Computed values

C₁₂H₉NOS₂ in P2₁/c, 2 GPa; rVV10 (remark: doubtful: the cell isn't fully relaxed); harmonic mean of the directional hole effective masses: 1.480 m_0
Ca₂TaCo₄Si₃ in P-4m2; r²SCAN; electronic DOS in a window of about ±0.2 eV centered on the Fermi energy: 0.664 states/eV per atom; polycrystalline shear modulus in the Voigt-Reuss-Hill approximation: 61.43 GPa; Young's modulus (Voigt–Reuss–Hill average): 159.1 GPa; single-crystal elastic constant C11: 199.7 GPa; single-crystal elastic constant C12: 116.1 GPa; single-crystal elastic constant C13: 92.00 GPa